Calculations on trigonal YAl$_3$N$_4$ in P3m1, trigonal with GW (G0W0 from PBEsol) yield a calculated E$_g$^dir of 3.687 eV. With PBE, we obtain for Ba2SrTi3O9 in P4mm (-2.4% biaxial strain in the (001) plane, other dimensions held) a calculated E$_g$^dir of 2.467 eV. Calculations on tetragonal YSc$_2$InN$_4$ in I4/mmm, tetragonal with PBEsol yield a calculated E$_g$^dir of 0.640 eV. Calculations on SnSiC2 in P3m1 with PBEsol yield a calculated E$_g$^dir of 1.954 eV.